DFT results

r²SCAN gives Cu4Ti3Ge2 [P-62m] a cell volume per atom of 14.0 Å³/atom.